DFT results

According to PBEsol, a neutral Gaᵢ center in In₆GaSb₇ (indium gallium antimonide) (space group P1) (pure-element reservoirs, 28-atom supercell) (remark: doubtful) has a ΔEf of 1.01 eV. At the r2SCAN level, a neutral Gaᵢ center in Ba₂Pt₆GaAs (barium platinum gallium arsenide) (space group R-3m) (simulation box of 30 atoms) shows an average DOS within approximately ±0.4 eV of the Fermi level of 0.347 states/eV per atom. At the LDA level, a (10-11)-oriented surface of CaZn₂Sb₂ (calcium zinc antimonide) (space group P-3m1) (film thickness 10.2 Å) (remark: doubtful: it includes the strain energy of another functional's geometry) shows a γ_surf of 0.43 J/m2. At the SOGGA level, Bi₆Sb₄SeS (space group C2/m) shows an E_form of -0.05 eV/atom.